First-principles data

Within Boltzmann equation in PET-MAD, on a structure that the potential relaxed and DFT didn't, trigonal NaNi$_{3}$CoO$_{8}$ [P-3m1, no. 164] (temperature: 300) is found to have an average phonon thermal conductivity at room temperature from Boltzmann transport with an ML potential of 28.53 W/mK, a phonon thermal conductivity in the direction of highest conductivity at room temperature from Boltzmann transport calculations with an ML potential of 42.26 W/mK, a smallest eigenvalue of κ$_{lat}$ (ML potential, phonon BTE, T = 300 K) of 1.05 W/mK, a highest-to-lowest directional ratio of lattice thermal conductivity κ$_{l}$ at room temperature obtained by solving the BTE with a machine learning potential (MLP) of 40.07, a directionally averaged lattice thermal conductivity κ$_{L}$ of the isotopically pure crystal at room temperature from the phonon BTE with an ML potential of 30.38 W/mK and a phonon ⟨Γ/ω⟩ at room temperature (MLIP, BTE) of 0.6 %.

tetragonal BaPdSi$_{3}$ [I4mm, no. 107] was studied in r2SCAN, where its calculated band gap equals 0.00 eV.

Within r2SCAN, tetragonal Th$_{3}$O$_{4}$NH [I-4m2, no. 119] is found to have a formation enthalpy of -3.27 eV atom⁻¹.

Within HSE06, cubic LuAuSi [F-43m, no. 216] is found to have a calculated band gap of 0.43 eV.